First-principles data

According to r2SCAN meta-GGA, substitutional silicon on the hafnium site in ordered Hf$_{0.5}$Zr$_{0.5}$O$_2$ (space group Pc) (ferroelectric orthorhombic phase with alternating (001) planes of Hf and Zr, q = 0) has a Bader charge of O (one atom 1.6 Å from the defect's centre) of -1.51 e, a Bader charge of O (mean over 2 atoms 1.7 Å from the defect's centre) of -1.51 e, a Bader charge of O (one atom 2.4 Å from the defect's centre) of -1.51 e, a Bader charge of O (mean over 3 atoms 2.7 Å from the defect's centre) of -1.28 e, a Bader charge of O (one atom 3.0 Å from the defect's centre) of -1.30 e and a Bader charge of Zr (one atom 3.4 Å from the defect's centre) of 2.65 e. According to r2SCAN on r2SCAN+rVV10 geometries, a surface O atom (bonded to Si, and to W of the adsorbate; accepting an H bond from O; 0.3 Å above the adsorbate-free surface's top heavy atom) beside reacted W(NtBu)2(NMe2)2 (turned into C12H31N4W (with H from the slab, on O)) on α-quartz SiO2(0001) with 9.7 geminal silanols per nm² (coverage 0.70 per nm²) (remark: other products may be lower) has a Bader charge of O (ground state) of -1.50 e and a Bader charge of O (with the core hole, counting its charge) of -0.87 e. According to r2SCAN on r2SCAN+rVV10 geometries, a surface O atom (bonded to 2 Hf, and to Ru of the adsorbate; 0.7 Å below the adsorbate-free surface's top heavy atom) beside the adsorbed product of the step O-H* + Ru(EtCp)(dmpd) → O-Ru(EtCp)* + Hdmpd (dmpd = 2,4-dimethylpentadienyl) on HfO$_2$($\bar{1}$11) (monoclinic, hydroxylated, 2.3 terminal OH nm⁻² + 2.3 bridging OH nm⁻²) (at a coverage of 0.76/nm²) (remark: the product may have lower forms) has a Bader charge of O (ground state) of -1.21 e and a Bader charge of O (with the core hole, counting its charge) of -0.76 e. According to r2SCAN on r2SCAN+rVV10 geometries, an O atom (in CHO2; bonded to H and C) of reacted HCOOH (split into CHO2 (on Al and Ru) and H (on Ru)) on clean (110) surface of RuAl (at a coverage of 1.00/nm²) (remark: other products may be lower) has a Bader charge of O (ground state) of -1.21 e, a Bader charge of O (with the core hole, counting its charge) of -0.85 e and an adsorbate's gain of Bader electrons with the core hole (which overstates the charge transfer) of 0.69. According to r2SCAN on r2SCAN+rVV10 geometries, a surface O atom (bonded to 2 Al, and to Mo of the adsorbate; 0.4 Å above the adsorbate-free surface's top heavy atom) beside reacted MoF6 (split into F4Mo (on Al and O) and 2 × F (on Al)) on clean α-Al$_2$O$_3$(0001) surface (at a coverage of 0.73/nm²) (remark: other products may be lower) has a Bader charge of O (ground state) of -1.21 e. At the r2SCAN meta-GGA level, the complex formed by a zirconium vacancy and a hydrogen interstitial defect in baddeleyite (ZrO$_2$) (charge -3, atom: O with 1 H at 0.99 Å and 2 Zr at 2.09 to 2.18 Å, 1.0 Å from the defect) shows a Bader charge of O (ground state) of -1.35 e and a change in the Bader charge of O (from the perfect crystal) of -0.05 e. According to r2SCAN meta-GGA, C on O's site next to Cl on O's site in β-Ga2O3 (space group C2/m) (charge +1, on the O site with 3 Ga at 1.84 to 1.94 Å) has a Bader charge of O (one atom 3.7 Å from the defect's centre) of -1.31 e, a Bader charge of O (one atom 3.9 Å from the defect's centre) of -1.30 e, a Bader charge of O (one atom 4.0 Å from the defect's centre) of -1.29 e, a Bader charge of Ga (one atom 4.1 Å from the defect's centre) of 1.90 e, a Bader charge of O (mean over 2 atoms 4.5 Å from the defect's centre) of -1.29 e and a Bader charge of Ga (one atom 4.7 Å from the defect's centre) of 1.98 e. At the r2SCAN on r2SCAN+rVV10 geometries level, a surface O atom (bonded to 3 La, and to Hf of the adsorbate; 0.5 Å above the adsorbate-free surface's top heavy atom) beside the adsorbed product of the step HfCl4 → HfCl3* + Cl* on hexagonal La$_2$O$_3$ with a bare (0001) surface (at a coverage of 0.83/nm²) (remark: the product may have lower forms) shows a Bader charge of O (ground state) of -1.34 e.